Simulation summary

compound  symmetry  theory  mean Bader charge on strontium atoms [e]  mean Bader charge on copper atoms [e]  mean Bader charge on gold atoms [e]
Sr3CuAu  C2/m  r2SCAN  1.06  -1.25  -1.92